compound  symmetry  method  formation energy from the elements [eV per atom]
Cd6Zn2Se5Te3  P3m1  PET-OMAD-S (machine-learned potential)  -0.49
In3GaAl3Sb7  R3m  hybrid DFT (HSE06)  -0.24